Relaxed structures from a DFT study of H on As's site in Ga7AlAs8 (F-43m)

They can include metastable forms and reference structures, such as a clean host or a free molecule. Learned potentials proposed many of the starting structures, and made any amorphous part.

A periodic cell (Al4As31Ga28H, charge +1, atomic moments summing to 0.5 μB), relaxed in r2SCAN with forces of up to 0.16 eV/Å left:
64
Lattice="0 11.3396 0 -11.3396 0 0 0 0 11.3396" pbc="T T T"
Ga -8.524 2.827 0.001
Ga -2.837 2.844 0.012
Al -0.043 5.648 0.025
Ga -5.643 5.711 0.007
Ga -8.505 8.511 0.012
Ga -2.751 8.604 0.044
Al -5.704 11.31 0.023
As -7.103 1.416 1.416
As -1.447 1.373 1.388
As -9.934 4.249 1.416
As -4.262 4.254 1.421
As -7.097 7.089 1.424
As -1.425 7.08 1.434
As -9.977 9.905 1.386
As -4.271 9.931 1.435
Ga -8.543 0.006 2.807
Ga -2.873 0.012 2.842
Ga -5.687 2.84 2.831
Ga -0.002 2.808 2.808
Ga -8.51 5.662 2.833
Ga -2.854 5.678 2.835
Ga -5.669 8.495 2.835
Ga -0.002 8.48 2.838
As -9.939 1.411 4.247
As -1.422 4.253 4.229
As -7.099 9.924 4.228
As -1.429 9.922 4.227
As -4.27 1.433 4.265
As -7.097 4.252 4.253
As -9.921 7.083 4.26
As -4.274 7.075 4.266
Ga -2.837 8.512 5.628
Al -0.024 11.327 5.633
Ga -5.698 0.017 5.659
Ga -8.514 2.834 5.657
Ga -2.853 2.875 5.654
Ga -11.33 5.655 5.659
Al -5.688 5.663 5.681
Ga -8.482 8.496 5.655
As -1.38 1.459 7.047
As -9.895 9.968 7.05
As -7.101 1.424 7.09
As -9.927 4.246 7.09
As -4.259 4.267 7.102
As -7.083 7.095 7.102
As -1.455 7.083 7.082
As -4.266 9.896 7.08
Ga -3.018 0.233 8.297
Ga -11.121 8.331 8.306
Ga -8.507 0.021 8.524
Ga -11.328 2.84 8.525
Ga -5.69 2.852 8.498
Ga -8.497 5.659 8.494
Ga -2.848 5.672 8.539
Ga -5.675 8.502 8.539
As -9.971 1.377 9.94
As -1.428 4.243 9.923
As -7.083 4.267 9.943
As -4.195 7.155 9.946
As -7.106 9.921 9.923
As -4.287 1.42 9.966
As -9.927 7.058 9.967
H -1.655 9.713 10.764
Ga -0.137 11.214 11.248

A periodic cell (Al4As31Ga28H), relaxed in r2SCAN with forces of up to 0.20 eV/Å left:
64
Lattice="0 11.3396 0 -11.3396 0 0 0 0 11.3396" pbc="T T T"
Ga -2.869 2.835 0.011
Ga -5.724 5.643 0.008
Al -0.056 5.656 0.005
Ga -2.923 8.432 0.036
Al -5.666 11.315 0.007
As -1.434 1.374 1.349
As -10.053 9.96 1.271
As -7.099 1.404 1.4
As -9.936 4.254 1.398
As -4.281 4.253 1.427
As -7.12 7.094 1.42
As -1.463 7.056 1.429
As -4.293 9.887 1.441
Ga -5.681 2.816 2.833
Ga -0.002 2.809 2.789
Ga -8.523 5.667 2.83
Ga -0.023 8.514 2.772
Ga -8.564 11.336 2.769
Ga -2.845 11.321 2.805
Ga -2.859 5.662 2.854
Ga -5.696 8.497 2.856
As -9.934 1.41 4.229
As -4.247 1.401 4.247
As -1.426 4.235 4.242
As -7.093 4.251 4.242
As -9.943 7.11 4.225
As -1.424 9.914 4.232
As -4.275 7.083 4.277
As -7.097 9.941 4.251
Al -0.025 0.017 5.636
Ga -8.501 2.826 5.648
Ga -11.332 5.678 5.648
Ga -8.497 8.499 5.642
Ga -2.842 2.829 5.665
Al -5.686 5.658 5.681
Ga -2.852 8.525 5.671
Ga -5.608 11.329 5.717
As -9.893 9.979 7.04
As -7.068 1.413 7.077
As -1.403 1.428 7.071
As -4.25 4.246 7.088
As -9.912 4.27 7.059
As -7.086 7.106 7.085
As -1.454 7.091 7.098
As -4.12 9.951 7.211
Ga -11.213 8.458 8.364
Ga -8.482 0.02 8.507
Ga -5.628 2.795 8.504
Ga -11.327 2.853 8.459
Ga -8.502 5.677 8.485
Ga -2.858 5.661 8.539
Ga -5.641 8.509 8.506
Ga -2.492 11.29 8.725
As -9.923 1.439 9.882
As -4.201 1.354 9.936
As -7.1 4.221 9.913
As -1.429 4.228 9.914
As -4.315 7.034 9.947
As -9.955 7.088 9.947
As -7.086 9.916 9.915
H -2.059 9.34 10.428
Ga -0.211 11.313 10.994
Ga -8.518 2.827 11.336
Ga -8.527 8.526 11.338

A periodic cell (Al4As31Ga28H), relaxed in r2SCAN with forces of up to 0.27 eV/Å left:
64
Lattice="0 11.3396 0 -11.3396 0 0 0 0 11.3396" pbc="T T T"
Ga -8.456 2.867 0.01
Al -11.33 5.727 0.003
Ga -5.678 5.665 0.012
Ga -2.82 8.413 0.07
Ga -11.114 0.229 0.207
As -7.039 1.412 1.389
As -4.247 4.231 1.406
As -9.903 4.282 1.396
As -7.103 7.098 1.407
As -4.226 9.9 1.427
As -1.439 1.446 1.455
As -1.417 7.036 1.498
As -9.907 9.895 1.454
Ga -8.449 0.03 2.842
Ga -5.661 2.836 2.836
Ga -8.497 5.682 2.841
Ga -5.666 8.5 2.831
Ga -11.304 2.899 2.855
Ga -2.844 5.633 2.863
Ga -0.034 8.503 2.88
Ga -2.832 11.307 2.863
As -9.885 1.45 4.232
As -4.28 7.054 4.25
As -4.243 1.42 4.259
As -7.076 4.261 4.252
As -1.411 4.276 4.305
As -9.911 7.101 4.271
As -7.064 9.922 4.276
As -1.416 9.931 4.295
Al -11.283 0.04 5.645
Ga -5.633 0.007 5.701
Ga -2.833 2.838 5.68
Ga -8.488 2.864 5.679
Ga -11.333 5.735 5.728
Al -5.684 5.666 5.697
Ga -8.505 8.519 5.695
Ga -2.872 8.47 5.657
As -7.069 1.427 7.094
As -1.357 1.452 7.051
As -9.905 4.296 7.109
As -4.244 4.254 7.098
As -7.081 7.109 7.11
As -1.439 7.173 7.144
As -9.94 9.946 7.091
As -4.197 9.915 7.118
Ga -5.596 2.781 8.517
Ga -0.004 2.883 8.498
Ga -2.839 5.691 8.511
Ga -8.572 5.785 8.538
Ga -5.644 8.511 8.526
Ga -2.445 11.104 8.467
Ga -8.489 11.325 8.481
Ga -0.409 9 8.591
As -4.074 1.27 9.872
As -9.885 1.458 9.893
As -7.077 4.273 9.906
As -1.403 4.285 9.934
As -10.103 7.287 9.889
As -7.068 9.942 9.928
As -4.262 7.07 9.953
H -1.801 9.147 10.493
Ga -2.829 2.829 11.296
Ga -8.518 8.507 11.296
Al -5.596 11.329 11.322

A periodic cell (Al4As31Ga28H, charge -1, atomic moments summing to 0.6 μB), relaxed in r2SCAN with forces of up to 0.14 eV/Å left:
64
Lattice="0 11.3396 0 -11.3396 0 0 0 0 11.3396" pbc="T T T"
Ga -8.502 2.803 0
Ga -8.505 8.466 0.02
Al -5.656 11.289 0.005
Al -11.336 5.6 0.059
As -1.42 1.331 1.325
As -4.109 9.846 1.252
As -7.084 1.377 1.416
As -4.254 4.25 1.433
As -7.066 7.08 1.44
As -1.408 7.057 1.408
As -9.965 9.895 1.387
As -9.911 4.19 1.452
Ga -5.68 2.823 2.827
Ga -0.008 2.77 2.831
Ga -8.504 5.665 2.844
Ga -2.84 5.694 2.836
Ga -5.597 8.541 2.78
Ga -0.02 8.472 2.835
Ga -8.525 11.331 2.838
Ga -2.848 11.287 2.775
As -4.255 1.381 4.215
As -1.417 4.267 4.245
As -9.956 1.363 4.287
As -7.096 4.238 4.256
As -9.928 7.085 4.269
As -4.253 7.104 4.276
As -7.089 9.899 4.267
As -1.432 9.91 4.254
Ga -2.856 2.843 5.614
Ga -5.657 -0.001 5.688
Ga -8.525 2.823 5.661
Al -5.696 5.684 5.663
Ga -0.014 5.72 5.726
Ga -8.582 8.54 5.738
Ga -2.825 8.508 5.721
Al -0.024 11.283 5.734
As -1.435 1.47 7.039
As -4.292 4.229 7.049
As -7.123 1.393 7.084
As -9.928 4.263 7.087
As -7.103 7.104 7.09
As -1.429 7.145 7.212
As -4.203 9.952 7.169
As -10.105 9.826 7.263
Ga -0.018 2.849 8.49
Ga -5.735 2.858 8.486
Ga -2.893 5.647 8.481
Ga -8.543 5.709 8.507
Ga -5.666 8.497 8.525
Ga -8.559 11.291 8.476
Ga -2.821 0.167 8.566
Ga -0.337 8.616 9.079
H -1.703 11.075 9.63
As -9.936 1.414 9.889
As -4.344 1.473 9.939
As -1.437 4.249 9.919
As -7.128 4.27 9.925
As -4.254 7.066 9.92
As -7.11 9.908 9.927
As -9.954 7.046 10.001
Ga -2.459 8.521 10.97
Ga -0.056 11.22 11.122
Ga -2.854 2.833 11.335
Ga -5.667 5.666 11.338

A periodic cell (Al4As31Ga28H, charge -1, atomic moments summing to 0.6 μB), relaxed in r2SCAN with forces of up to 0.22 eV/Å left:
64
Lattice="0 11.3396 0 -11.3396 0 0 0 0 11.3396" pbc="T T T"
Al -5.736 0.039 0.046
Ga -2.888 2.886 0.003
As -1.498 7.26 1.229
As -10 9.946 1.326
As -7.147 1.46 1.44
As -1.475 1.454 1.424
As -9.97 4.284 1.396
As -4.271 4.314 1.43
As -7.102 7.12 1.409
As -4.293 9.953 1.397
Ga -8.56 0.018 2.827
Ga -5.67 2.859 2.838
Ga -0.007 2.858 2.845
Ga -8.521 5.683 2.805
Ga -2.803 5.78 2.763
Ga -5.656 8.524 2.821
Ga -0.063 8.516 2.761
Ga -2.881 11.335 2.83
As -7.104 4.268 4.24
As -1.453 4.273 4.246
As -9.962 7.106 4.196
As -7.069 9.947 4.234
As -1.432 9.935 4.243
As -9.976 1.406 4.276
As -4.253 1.43 4.268
As -4.246 7.112 4.257
Ga -8.491 8.503 5.592
Ga -5.616 -0.001 5.723
Al -0.056 0.001 5.725
Ga -8.512 2.83 5.651
Ga -2.796 2.773 5.733
Al -5.656 5.664 5.651
Ga -0.005 5.681 5.651
Ga -2.837 8.533 5.699
As -7.111 7.069 7.034
As -9.866 9.914 7.01
As -7.078 1.426 7.085
As -9.947 4.234 7.065
As -4.236 4.252 7.08
As -1.391 7.116 7.099
As -4.17 9.947 7.204
As -1.519 1.249 7.256
Ga -5.685 8.481 8.446
Ga -5.631 2.819 8.504
Ga -0.059 2.802 8.454
Ga -8.482 5.62 8.468
Ga -2.844 5.699 8.501
Ga -11.198 8.49 8.47
Ga -8.502 11.329 8.477
Ga -2.703 10.997 9.107
H -0.541 9.524 9.452
As -9.922 1.443 9.876
As -7.062 4.243 9.916
As -1.432 4.259 9.908
As -9.873 7.023 9.895
As -4.27 7.122 9.895
As -7.079 9.929 9.901
As -4.279 1.409 9.988
Ga -2.839 8.905 10.964
Ga -0.071 0.109 11.263
Ga -8.527 2.873 11.329
Ga -5.671 5.717 11.319
Al -0.05 5.721 11.319
Ga -8.516 8.513 11.294

A periodic cell (Al4As31Ga28H, charge -2), relaxed in r2SCAN with forces of up to 0.25 eV/Å left:
64
Lattice="0 11.3396 0 -11.3396 0 0 0 0 11.3396" pbc="T T T"
Al -0.002 5.695 0.011
Ga -0.035 0.021 0.135
As -4.111 9.865 1.27
As -7.048 1.395 1.379
As -4.263 4.241 1.376
As -9.91 4.25 1.402
As -7.106 7.1 1.381
As -1.416 7.105 1.398
As -1.413 1.508 1.5
As -9.884 9.944 1.481
Ga -5.619 8.552 2.734
Ga -5.666 2.832 2.811
Ga -8.505 5.684 2.822
Ga -2.827 5.684 2.782
Ga -0.007 8.493 2.835
Ga -2.843 11.318 2.79
Ga -8.447 0.017 2.859
Ga -11.325 2.902 2.893
As -4.263 1.397 4.235
As -7.103 4.241 4.237
As -4.311 7.052 4.187
As -1.433 9.919 4.248
As -9.901 1.427 4.259
As -1.43 4.31 4.283
As -9.924 7.089 4.267
As -7.063 9.905 4.264
Ga -2.84 2.835 5.639
Ga -2.901 8.457 5.601
Ga -5.672 0.003 5.688
Ga -8.506 2.844 5.694
Al -5.71 5.665 5.657
Ga -0.017 5.726 5.723
Ga -8.567 8.554 5.711
Al -11.318 11.337 5.662
As -1.409 1.429 7.035
As -7.12 1.385 7.12
As -4.291 4.217 7.054
As -9.943 4.269 7.114
As -7.128 7.091 7.075
As -1.509 7.117 7.096
As -4.248 9.887 7.071
As -10.086 9.862 7.176
Ga -2.461 11.006 8.426
Ga -5.623 2.757 8.512
Ga -0.031 2.825 8.507
Ga -2.908 5.655 8.482
Ga -8.601 5.764 8.533
Ga -5.674 8.464 8.502
Ga -8.589 11.285 8.5
Ga -0.727 8.898 8.713
As -4.081 1.244 9.854
As -7.119 4.234 9.907
As -1.433 4.268 9.916
As -4.257 7.08 9.931
As -10.138 7.263 9.893
As -7.096 9.915 9.914
As -9.99 1.375 9.951
Ga -2.439 8.627 10.962
H -1.106 10.317 10.998
Ga -8.517 2.798 11.319
Ga -2.835 2.8 11.309
Ga -5.689 5.669 11.297
Ga -8.567 8.512 11.315
Al -5.601 11.302 11.31

A periodic cell (Al4As31Ga28H, charge -2), relaxed in r2SCAN with forces of up to 0.28 eV/Å left:
64
Lattice="0 11.3396 0 -11.3396 0 0 0 0 11.3396" pbc="T T T"
Ga -11.3 0.1 0.099
As -1.522 7.26 1.25
As -7.117 1.47 1.397
As -9.983 4.331 1.367
As -4.27 4.259 1.369
As -7.139 7.122 1.359
As -4.293 9.964 1.396
As -1.421 1.496 1.473
As -9.893 9.976 1.467
Ga -2.831 5.743 2.723
Ga -2.866 0.015 2.823
Ga -5.671 2.855 2.823
Ga -8.541 5.709 2.794
Ga -5.695 8.542 2.777
Ga -0.068 8.533 2.77
Ga -8.482 0.055 2.871
Ga -0.011 2.921 2.852
As -7.126 4.267 4.221
As -1.471 4.294 4.249
As -9.981 7.112 4.21
As -4.32 7.06 4.176
As -1.449 9.935 4.25
As -4.261 1.435 4.268
As -9.949 1.462 4.255
As -7.066 9.945 4.266
Al -5.698 5.651 5.647
Ga -8.528 8.522 5.615
Ga -2.911 8.459 5.6
Al -0.043 0.06 5.674
Ga -2.796 2.783 5.729
Ga -8.513 2.853 5.679
Ga -0.027 5.679 5.656
Ga -5.626 11.336 5.723
As -7.156 7.067 7.037
As -1.471 7.09 7.042
As -9.919 9.963 7.011
As -7.087 1.42 7.102
As -9.976 4.248 7.094
As -4.273 4.233 7.072
As -4.225 9.854 7.115
As -1.523 1.248 7.214
Ga -0.32 8.857 8.362
Ga -8.533 0.004 8.501
Ga -5.598 2.761 8.534
Ga -0.078 2.779 8.467
Ga -8.618 5.741 8.498
Ga -2.893 5.684 8.492
Ga -5.72 8.454 8.451
Ga -2.396 10.462 8.811
As -10.12 7.278 9.834
As -4.101 1.232 9.87
As -9.938 1.448 9.924
As -7.123 4.268 9.883
As -1.448 4.262 9.898
As -4.312 7.09 9.908
As -7.089 9.938 9.901
H -0.977 10.46 10.725
Ga -2.846 8.874 10.98
Al -5.675 0.056 11.33
Ga -2.865 2.796 11.294
Ga -8.542 2.893 11.316
Ga -5.709 5.676 11.3
Al -0.077 5.773 11.289
Ga -8.58 8.555 11.282

A periodic cell (Al4As31Ga28H, charge -3, atomic moments summing to 0.6 μB), relaxed in r2SCAN with forces of up to 0.29 eV/Å left:
64
Lattice="0 11.3396 0 -11.3396 0 0 0 0 11.3396" pbc="T T T"
Al -5.64 0.014 0
Al -0.012 5.723 0.003
Ga -0.022 0.016 0.1
As -1.462 7.193 1.303
As -4.16 9.901 1.288
As -7.1 1.43 1.398
As -9.933 4.274 1.407
As -4.255 4.287 1.386
As -7.079 7.118 1.389
As -1.412 1.506 1.471
As -9.876 9.949 1.461
Ga -2.866 0.005 2.784
Ga -5.671 2.859 2.801
Ga -8.505 5.707 2.808
Ga -2.789 5.738 2.764
Ga -0.032 8.507 2.793
Ga -5.618 8.579 2.759
Ga -8.482 0.027 2.874
Ga -0.001 2.903 2.885
As -4.274 1.427 4.235
As -7.109 4.26 4.233
As -9.941 7.107 4.238
As -4.287 7.078 4.195
As -1.437 9.94 4.231
As -9.942 1.43 4.279
As -1.439 4.309 4.275
As -7.073 9.924 4.258
Al -5.698 5.683 5.645
Ga -2.89 8.492 5.62
Ga -5.668 0.005 5.685
Al -0.021 0.005 5.701
Ga -2.827 2.824 5.666
Ga -8.516 2.852 5.684
Ga -0.025 5.729 5.699
Ga -8.563 8.563 5.679
As -7.118 1.405 7.107
As -1.486 1.363 7.118
As -4.296 4.233 7.051
As -9.957 4.265 7.103
As -7.139 7.091 7.054
As -1.47 7.138 7.085
As -10.046 9.867 7.148
As -4.244 9.918 7.078
Ga -5.64 2.783 8.519
Ga -0.057 2.809 8.489
Ga -8.573 5.732 8.524
Ga -2.905 5.69 8.459
Ga -5.68 8.481 8.464
Ga -8.573 11.295 8.489
Ga -0.533 8.85 8.748
Ga -2.512 10.91 8.684
As -4.157 1.329 9.894
As -9.982 1.386 9.935
As -7.11 4.251 9.907
As -1.434 4.292 9.899
As -4.244 7.131 9.91
As -10.042 7.201 9.892
As -7.084 9.934 9.909
Ga -2.478 8.852 10.828
H -1.118 10.306 11.028
Ga -8.539 2.835 11.308
Ga -2.844 2.843 11.31
Ga -5.667 5.704 11.278
Ga -8.532 8.511 11.309

A periodic cell (Al4As31Ga28H, charge +2), relaxed in r2SCAN:
64
Lattice="0 11.3396 0 -11.3396 0 0 0 0 11.3396" pbc="T T T"
Ga -8.451 2.859 0.015
Al -11.322 5.629 0.042
Ga -5.657 5.693 0.009
Al -5.665 11.313 0.003
Ga -11.055 0.296 0.28
As -4.143 9.913 1.31
As -7.062 1.407 1.42
As -1.452 1.463 1.443
As -9.896 4.233 1.44
As -4.253 4.269 1.419
As -7.079 7.099 1.417
As -1.374 7.086 1.411
As -9.899 9.896 1.447
Ga -5.67 2.849 2.831
Ga -8.493 5.681 2.839
Ga -2.846 5.7 2.822
Ga -5.618 8.514 2.785
Ga -2.835 11.319 2.827
Ga -8.482 0.027 2.865
Ga -11.313 2.855 2.884
Ga -0.016 8.508 2.859
As -4.259 1.407 4.227
As -7.088 4.26 4.248
As -1.416 4.296 4.246
As -4.261 7.093 4.247
As -7.092 9.901 4.248
As -9.928 1.402 4.289
As -9.926 7.097 4.255
As -1.42 9.934 4.253
Ga -5.704 0.017 5.641
Ga -2.852 2.865 5.613
Ga -2.832 8.507 5.635
Ga -8.504 2.849 5.662
Ga -11.331 5.694 5.68
Al -5.688 5.683 5.658
Ga -8.554 8.511 5.714
Al -0.007 11.314 5.689
As -7.113 1.412 7.083
As -1.383 1.478 7.054
As -4.282 4.237 7.056
As -9.916 4.274 7.082
As -7.093 7.103 7.087
As -1.476 7.076 7.094
As -4.282 9.897 7.061
As -10.03 9.901 7.198
Ga -3.123 0.308 8.212
Ga -5.715 2.859 8.484
Ga -0.01 2.902 8.512
Ga -2.884 5.637 8.477
Ga -8.516 5.701 8.494
Ga -5.697 8.51 8.517
Ga -8.513 11.321 8.503
Ga -0.104 8.389 8.616
As -9.893 1.472 9.885
As -7.085 4.296 9.92
As -1.422 4.291 9.917
As -4.25 7.087 9.882
H -1.434 8.97 9.941
As -7.09 9.932 9.923
As -4.285 1.458 9.96
As -9.933 7.069 9.986
Ga -2.706 8.425 11.214
Ga -2.826 2.897 11.323
Ga -8.478 8.507 11.332

A periodic cell (Al4As31Ga28H), relaxed in r2SCAN with forces of up to 0.21 eV/Å left:
64
Lattice="0 11.3396 0 -11.3396 0 0 0 0 11.3396" pbc="T T T"
Ga -5.682 5.624 0.01
Ga -8.487 8.472 0.01
Ga -2.914 8.456 0.041
Al -5.686 11.291 0.01
As -1.356 1.268 1.246
As -9.945 9.905 1.349
As -7.082 1.416 1.399
As -4.231 4.224 1.415
As -9.932 4.253 1.397
As -7.074 7.061 1.43
As -1.448 7.065 1.426
As -4.298 9.886 1.447
Ga -8.522 0.004 2.788
Ga -11.337 2.774 2.757
Ga -5.665 2.828 2.827
Ga -8.514 5.661 2.831
Ga -2.834 5.654 2.848
Ga -0.009 8.499 2.797
Ga -2.82 11.33 2.764
Ga -5.679 8.483 2.865
As -9.922 1.413 4.226
As -4.223 1.407 4.222
As -1.385 4.25 4.242
As -7.077 4.255 4.24
As -9.931 7.096 4.24
As -7.106 9.917 4.242
As -1.417 9.925 4.221
As -4.242 7.073 4.277
Ga -5.66 0.012 5.636
Ga -8.503 2.845 5.642
Ga -2.836 2.857 5.634
Al -11.318 11.32 5.63
Al -5.668 5.66 5.677
Ga 0.001 5.735 5.714
Ga -8.505 8.497 5.662
Ga -2.793 8.495 5.668
As -1.358 1.453 7.038
As -7.054 1.438 7.051
As -9.914 4.273 7.073
As -4.222 4.266 7.086
As -7.082 7.093 7.081
As -4.251 9.885 7.083
As -9.891 9.951 7.06
As -1.365 7.237 7.216
Ga -2.94 0.171 8.328
Ga -8.47 0.028 8.451
Ga -11.31 2.863 8.506
Ga -5.657 2.851 8.482
Ga -8.522 5.706 8.498
Ga -2.821 5.72 8.505
Ga -5.676 8.487 8.535
Ga -11.332 8.859 8.735
As -9.889 1.422 9.878
As -7.106 4.245 9.917
As -1.417 4.264 9.908
As -4.295 7.044 9.949
As -9.954 7.13 9.934
As -7.104 9.919 9.91
As -4.258 1.402 9.956
H -2.054 9.387 10.449
Ga -11.337 11.077 10.948
Ga -8.509 2.831 11.337
Ga -2.791 2.816 11.337
Al -0.018 5.685 11.338

A periodic cell (Al4As31Ga28H), relaxed in r2SCAN with forces of up to 0.19 eV/Å left:
64
Lattice="0 11.3396 0 -11.3396 0 0 0 0 11.3396" pbc="T T T"
Ga -5.689 5.638 0.005
Ga -2.877 8.419 0.041
As -1.39 1.343 1.318
As -7.065 1.412 1.392
As -4.241 4.235 1.413
As -9.916 4.262 1.392
As -7.086 7.08 1.418
As -9.948 9.91 1.369
As -4.26 9.891 1.422
As -1.437 7.047 1.453
Ga -8.504 0.015 2.8
Ga -11.324 2.825 2.785
Ga -5.663 2.83 2.828
Ga -8.508 5.672 2.832
Ga -5.668 8.496 2.844
Ga -0.019 8.502 2.82
Ga -2.821 11.322 2.792
Ga -2.838 5.65 2.857
As -9.911 1.43 4.223
As -4.225 1.411 4.231
As -7.078 4.258 4.243
As -9.925 7.102 4.248
As -7.088 9.924 4.248
As -1.415 9.93 4.244
As -1.395 4.259 4.261
As -4.254 7.076 4.266
Al -11.301 0.003 5.633
Ga -5.642 0.014 5.661
Ga -2.83 2.849 5.65
Ga -8.499 2.852 5.654
Al -5.672 5.667 5.68
Ga 0 5.742 5.717
Ga -8.503 8.509 5.67
Ga -2.819 8.493 5.666
As -1.351 1.455 7.04
As -7.054 1.438 7.065
As -9.915 4.286 7.08
As -4.225 4.266 7.083
As -7.082 7.101 7.089
As -9.91 9.948 7.069
As -4.218 9.903 7.107
As -1.389 7.222 7.19
Ga -2.736 0.03 8.423
Ga -8.471 0.01 8.451
Ga -5.631 2.837 8.49
Ga -11.325 2.879 8.499
Ga -8.548 5.739 8.506
Ga -2.825 5.715 8.502
Ga -5.663 8.498 8.531
Ga -0.15 8.927 8.71
As -9.88 1.443 9.864
As -4.194 1.365 9.922
As -7.102 4.256 9.905
As -1.414 4.277 9.917
As -4.291 7.044 9.947
As -10.011 7.193 9.913
As -7.091 9.927 9.914
H -1.933 9.234 10.421
Ga -11.3 11.276 11.136
Ga -8.49 2.84 11.336
Ga -2.814 2.832 11.324
Al -0.004 5.7 11.338
Ga -8.503 8.489 11.331
Al -5.65 11.305 11.332

A periodic cell (Al4As31Ga28H, charge -2), relaxed in r2SCAN with forces of up to 0.28 eV/Å left:
64
Lattice="0 11.3396 0 -11.3396 0 0 0 0 11.3396" pbc="T T T"
Ga -5.674 5.653 0.006
Ga -2.819 2.823 0.057
Ga -2.888 8.441 0.119
Ga -8.497 8.508 0.059
As -1.337 1.265 1.211
As -10.04 9.995 1.226
As -7.105 1.402 1.406
As -9.928 4.22 1.403
As -4.239 4.277 1.448
As -1.386 7.062 1.449
As -4.269 9.94 1.445
As -7.047 7.087 1.452
Ga -0.052 2.752 2.747
Ga -2.776 0.063 2.779
Ga -5.675 2.833 2.82
Ga -8.498 5.653 2.819
Ga -11.255 8.555 2.779
Ga -8.566 11.28 2.76
Ga -2.812 5.689 2.873
Ga -5.628 8.509 2.875
As -9.928 1.403 4.216
As -4.234 1.431 4.238
As -1.378 4.277 4.248
As -9.894 7.095 4.241
As -7.044 9.944 4.248
As -1.387 9.938 4.223
As -7.063 4.268 4.25
As -4.198 7.121 4.317
Ga -8.499 2.832 5.624
Ga -2.826 2.886 5.629
Ga -8.443 8.507 5.634
Al -11.327 0.003 5.662
Ga -5.598 0.012 5.711
Ga -11.316 5.734 5.712
Al -5.641 5.688 5.679
Ga -2.762 8.569 5.733
As -1.4 1.49 7.017
As -9.841 9.932 7.02
As -7.058 1.448 7.07
As -9.881 4.273 7.071
As -4.219 4.291 7.093
As -7.038 7.109 7.094
As -1.321 7.22 7.206
As -4.113 10.011 7.206
Ga -8.5 0.047 8.484
Ga -11.283 2.829 8.483
Ga -5.659 2.873 8.501
Ga -8.46 5.676 8.505
Ga -2.773 5.714 8.508
Ga -5.614 8.556 8.509
Ga -2.632 0.167 8.698
Ga -11.168 8.711 8.706
As -10.082 1.247 9.932
As -4.286 1.476 9.947
As -7.114 4.217 9.939
As -1.407 4.239 9.914
As -4.246 7.082 9.938
As -7.088 9.922 9.913
As -9.858 7.05 9.95
Ga -0.664 10.688 10.027
H -1.923 9.399 10.653
Ga -8.588 2.736 11.296
Al -11.334 5.653 11.325
Al -5.676 11.336 11.324

A periodic cell (Al4As31Ga28H, charge -1, atomic moments summing to 0.6 μB), relaxed in r2SCAN with forces of up to 0.11 eV/Å left:
64
Lattice="0 11.3396 0 -11.3396 0 0 0 0 11.3396" pbc="T T T"
Ga -2.873 2.903 0.032
Ga -5.713 5.68 0.005
Al -0.003 5.656 0.013
As -10.107 9.998 1.218
As -4.19 9.909 1.348
As -7.084 1.408 1.405
As -1.436 1.434 1.361
As -9.91 4.248 1.422
As -1.421 7.045 1.444
As -7.103 7.133 1.419
As -4.287 4.303 1.453
Ga -8.579 0.001 2.753
Ga -2.818 0.004 2.799
Ga -11.337 2.827 2.818
Ga -5.675 2.832 2.838
Ga -8.499 5.689 2.829
Ga -5.632 8.54 2.811
Ga -0.002 8.538 2.776
Ga -2.841 5.689 2.878
As -9.933 1.407 4.246
As -4.24 1.408 4.246
As -7.082 4.266 4.248
As -9.919 7.127 4.224
As -7.074 9.947 4.232
As -1.414 9.931 4.244
As -1.413 4.255 4.264
As -4.254 7.126 4.283
Ga -8.494 2.834 5.649
Ga -2.83 2.83 5.672
Ga -11.331 5.723 5.664
Al -5.67 5.687 5.67
Ga -8.5 8.536 5.664
Ga -2.828 8.543 5.715
Al -11.33 11.33 5.683
Ga -5.595 11.338 5.732
As -9.888 4.304 7.05
As -7.074 1.419 7.084
As -1.379 1.443 7.085
As -4.256 4.254 7.073
As -7.062 7.127 7.082
As -1.414 7.121 7.122
As -9.949 9.898 7.115
As -4.069 9.999 7.263
Ga -8.511 0 8.484
Ga -5.652 2.834 8.501
Ga -11.296 2.891 8.458
Ga -8.497 5.72 8.495
Ga -2.839 5.67 8.496
Ga -5.618 8.537 8.506
Ga -0.133 8.631 8.685
Ga -2.428 0.052 8.857
As -9.926 1.441 9.879
As -7.102 4.251 9.915
As -1.413 4.26 9.914
As -4.283 7.046 9.924
As -9.946 7.09 9.94
As -7.084 9.928 9.918
As -4.224 1.439 9.951
H -1.662 8.876 10.175
Ga -0.374 0.023 10.87
Ga -8.509 2.826 11.335
Ga -2.772 8.429 11.274
Ga -8.551 8.535 11.334
Al -5.651 11.338 11.326

A periodic cell (Al4As31Ga28H, charge +1, atomic moments summing to 0.5 μB), relaxed in r2SCAN with forces of up to 0.38 eV/Å left:
64
Lattice="0 11.3396 0 -11.3396 0 0 0 0 11.3396" pbc="T T T"
Ga -11.243 0.083 0.035
Ga -8.491 2.846 0.002
Al -0.031 5.659 0.013
Al -5.684 11.302 0.012
As -7.086 1.409 1.405
As -1.44 1.399 1.397
As -9.928 4.25 1.403
As -4.257 4.247 1.413
As -7.09 7.08 1.413
As -1.434 7.089 1.404
As -9.936 9.892 1.406
As -4.242 9.906 1.398
Ga -8.506 0.009 2.824
Ga -11.328 2.831 2.823
Ga -5.676 2.834 2.825
Ga -8.507 5.663 2.824
Ga -2.845 5.68 2.819
Ga -5.655 8.495 2.814
Ga -0.023 8.48 2.829
Ga -2.854 11.321 2.824
As -9.928 1.411 4.244
As -4.254 1.413 4.239
As -7.089 4.251 4.242
As -1.421 4.262 4.23
As -9.924 7.085 4.242
As -4.267 7.073 4.25
As -7.079 9.914 4.229
As -1.424 9.917 4.234
Ga -2.843 2.851 5.638
Ga -8.491 8.496 5.645
Ga -2.835 8.497 5.631
Al -0.007 11.326 5.636
Ga -5.678 0.011 5.652
Ga -8.504 2.837 5.65
Ga -11.331 5.671 5.66
Al -5.679 5.659 5.666
As -1.384 1.44 7.049
As -7.088 1.42 7.075
As -4.25 4.25 7.078
As -9.92 4.256 7.075
As -7.088 7.087 7.078
As -1.443 7.095 7.09
As -4.26 9.887 7.075
As -9.904 9.95 7.054
Ga -2.971 0.161 8.338
Ga -11.232 8.44 8.405
Ga -5.673 2.841 8.485
Ga -0.001 2.859 8.496
Ga -8.504 5.673 8.488
Ga -2.854 5.666 8.509
Ga -5.677 8.482 8.516
Ga -8.487 11.338 8.492
As -9.902 1.439 9.881
As -7.081 4.261 9.92
As -1.424 4.252 9.911
As -9.938 7.078 9.949
As -4.245 7.092 9.925
As -7.092 9.915 9.91
As -4.269 1.408 9.952
H -1.875 9.421 10.405
Ga -2.834 2.849 11.33
Ga -5.66 5.677 11.337
Ga -8.493 8.499 11.331
Ga -2.796 8.535 11.296
